[r²SCAN+rVV10] costibite CoSbS [Pmn21]: net magnetic moment μ = 0.0 Bohr magnetons per atom
[r²SCAN+U] Cs5Co2O7 [Cmcm]: net magnetic moment μ = 0.0 Bohr magnetons per atom